compound  symmetry  system  method  mean atomic volume [Å^3/atom]
Co2Cu  P-3m1  +1.5% biaxial strain in the (0001) plane  MEAM (force field)  11.6
BaSrNBr  R3m, #160  -  SevenNet-l3i5 (machine-learned potential)  27.6
InScO3  C2/m  -  RPBE  13.5
TiCoCuAl  P4mm  -  DFT (PBEsol)  12.7
CaMgGe  F-43m, #216  -3% (111) biaxial strain  SevenNet-0 (machine-learned potential)  25.4
AgIn4AuSn4  C2  +1.6% biaxial strain in the (010) plane  DFT (PBEsol)  24.7
MgGeN2  R3m, #160  -  PET-MAD-S 1.6 (machine-learned potential)  11.9
Zr3TiO8  Amm2  at 12 GPa  DFT (r2SCAN)  10.4
SnSi5C2  Cm, #8  -3% (001) biaxial strain  DFT (r2SCAN)  15.7
Nb2W2Mo3  R3m, #160  external pressure of 20 GPa  PET-OMat-S (machine-learned potential)  15.8
NaLiS2  P63/mmc  +3% biaxial strain in the (0001) plane  RPBE  22.1
InGaAsSb  Pmm2  -0.75% uniaxial strain along [010]  PET-OMat-S (machine-learned potential)  29.8